Mo on Al's site near the interface of amorphous Al2O3 on monolayer MoS2, 2.0 Å into the amorphous Al2O3 from interface 1, at a site bonded to 4 O by r2SCAN+rVV10 (remark: one site in one model; shallow levels aren't counted; includes a wider rearrangement of the stack; the defect moves or rebonds away from this site) -> q_stable at E_F = E_V(monolayer MoS2) 3 e, stable charge state with the Fermi level at the conduction band minimum of monolayer MoS2 1 e
interstitial oxygen close to the interface of a-HfO2 on 1L MoS2, 0.1 Å into the monolayer MoS2 from interface 2, bonded to 3 Hf at charge +2, bonded to 3 Hf at charge -2 by HISS (remark: one site in one model; shallow levels aren't counted; includes a wider rearrangement of the stack; the defect moves or rebonds away from this site; a charge that is stable in HSE06 wasn't tried in r2SCAN; its depth differs with its charge) -> q_stable at E_F = E_V(monolayer MoS2) 2 e, stable charge state with the Fermi level at the conduction band minimum of monolayer MoS2 -2 e